First-principles data

crystal & space group & system & method & remark & result \\
\hline
SnSiGe2 & P3m1 & - & r2SCAN & - & theoretical electronic gap between occupied and empty levels 0.093 eV \\
GeSi2 & Cm & neutral Ge vacancy (site 1 of 4), 36-atom cell & PBEsol & - & theoretical electronic gap between occupied and empty levels 0.000 eV \\
BeZn3S4 (beryllium zinc sulfide) & P3m1 & chlorine replacing sulfur (site 2 of 4), 1 in 16 & LDA & - & theoretical electronic gap between occupied and empty levels 0.000 eV \\
SnSi5 (tin silicide) & P3m1 & neutral silicon vacancy (site 5 of 5), 24-atom cell & PBEsol & doubtful: the moment doesn't fit the electron count, so bands are partly filled on this k-mesh & theoretical electronic gap between occupied and empty levels 0.000 eV \\
Ga4As3Sb & R3m & neutral arsenic antisite on the antimony site, 32-atom cell & TPSS & - & theoretical electronic gap between occupied and empty levels 0.000 eV \\
In3Ga2P3As2 & Cm & Sn substituting for In (site 2 of 3), 1 in 9 & PBE & - & theoretical electronic gap between occupied and empty levels 0.000 eV \\
Ga2AlAs3 & P3m1 & neutral As vacancy (next to 1 Al and 3 Ga), 24-atom cell & RPBE+D3 & - & theoretical electronic gap between occupied and empty levels 0.000 eV \\
ZrTiS2Se2 & P3m1 & under -3% of biaxial strain in the (0001) plane & PBE+D3(BJ) & - & theoretical electronic gap between occupied and empty levels 0.000 eV \\
Ga2TeSe & P-6m2 & phosphorus replacing tellurium, 1 in 8 & PBE+D3(BJ) & doubtful: the moment doesn't fit the electron count, so bands are partly filled on this k-mesh & theoretical electronic gap between occupied and empty levels 0.000 eV \\
In2SeS & Pmn21 & nitrogen replacing sulfur, 12.5% N & PBEsol+D3 & - & theoretical electronic gap between occupied and empty levels 0.000 eV \\
Hg4ZnSe5 (mercury zinc selenide) & Cm & neutral selenium vacancy (site 2 of 5), 30-atom cell & r2SCAN & - & theoretical electronic gap between occupied and empty levels 0.000 eV \\
Ga2AlNAs2 & Imm2 & - & PBE & - & theoretical electronic gap between occupied and empty levels 0.035 eV \\
HfPdSi (hafnium palladium silicide) & Pnma & neutral palladium vacancy, 24-atom cell & HSEsol & - & theoretical electronic gap between occupied and empty levels 0.000 eV \\
Bi3SbTe6 & R3m & - & rVV10 & - & theoretical electronic gap between occupied and empty levels 0.163 eV \\
rock-salt lead telluride & Fm-3m & neutral tellurium self-interstitial, 32-atom cell & PBEsol & - & theoretical electronic gap between occupied and empty levels 0.127 eV \\
In5GaAs3Sb3 & Pm & neutral arsenic vacancy (site 1 of 3), 24-atom cell & PBEsol & - & theoretical electronic gap between occupied and empty levels 0.000 eV \\
GeBi2Sb2S7 & P3m1 & neutral germanium antisite on the sulfur site (site 7 of 7), 36-atom cell & HSE06 & - & theoretical electronic gap between occupied and empty levels 0.144 eV \\
Mo4S5Te3 & P3m1 & - & r2SCAN+D3(BJ) & - & theoretical electronic gap between occupied and empty levels 0.020 eV \\
BiSbSe2Te & R3m & titanium replacing bismuth, 1 in 7 & r2SCAN0 & - & theoretical electronic gap between occupied and empty levels 1.178 eV; total spin moment ms of the cell 1 Bohr magnetons; maximum site-projected spin moment 0.048 Bohr magnetons \\
Ga4P3As & R3m & Ge substituting for P (site 1 of 3), 1 in 12 & PBEsol & - & theoretical electronic gap between occupied and empty levels 0.000 eV \\
VS2O8 & R3 & fluorine replacing oxygen (site 8 of 8), 1 in 24 & HSE06 & - & theoretical electronic gap between occupied and empty levels 1.701 eV; total spin moment ms of the cell 4 Bohr magnetons; maximum site-projected spin moment 1.517 Bohr magnetons \\
In7As6Sb & I-4m2 & Sn substituting for In (site 4 of 4), 14.3% Sn & r2SCAN & - & theoretical electronic gap between occupied and empty levels 0.000 eV \\
vacancy-ordered double perovskite cesium hexachlorostannate & Fm-3m & barium replacing cesium, 12.5% Ba & PBEsol & - & theoretical electronic gap between occupied and empty levels 0.000 eV \\
SnSi7 (tin silicide) & Cm & - & PBEsol & - & theoretical electronic gap between occupied and empty levels 0.191 eV \\